formula & symmetry & case & functional & result & measured \\
\hline
manganese(II) sulfide & R$\bar{3}$m & - & GGA-PBE & calculated widest band gap in the vicinity of the Fermi level 0.698 eV; calculated energy separation between the highest filled and lowest empty states 0.698 eV & - \\
ordered Mg$_{0.5}$Zn$_{0.5}$O(11$\bar{2}$0) surface & P3m1 & 8.2 Å thin film & GGA-PBE & E$_{vac}$ − E$_{CBM}$ 3.18 eV & - \\
ordered Zr$_{0.2}$Ti$_{0.8}$N & I4/m & neutral vacancy on the nitrogen sublattice (next to 5 Ti and 1 Zr), 30-atom supercell, elemental reference states & SevenNet-l3i5 (machine-learned potential) & ΔE$_{f}$ 2.98 eV & - \\
ordered W$_{0.2}$Mo$_{0.8}$C & Amm2 & - & r2SCAN meta-GGA & calculated band gap 0.00 eV & - \\
ordered Sn$_{0.5}$Ge$_{0.5}$O$_{2}$(110) surface & I4$_{1}$md & 7.0 Å thin film & PBE+D3 & E$_{vac}$ − E$_{VBM}$ 8.09 eV & - \\
ordered Ga$_{0.8}$Al$_{0.2}$As(100) surface & I$\bar{4}$ & 9.0 Å thin film & GGA-PBEsol & average nearest-neighbor distance ⟨d$_{NN}$⟩ 2.507 Å; film thickness measured between the outermost atomic centers 7.847 Å; separation of the closest pair of atoms 2.450 Å & - \\
Ta2O5 & Pmmn & (100) surface, 7.7 Å film & GGA-PBEsol & surface energy γ 0.70 J/m2 & - \\
EuO & Fm-3m & - & MACE-MPA-0 (machine-learned potential) & K$_{0}$ 98 GPa & bulk modulus = 92 GPa \\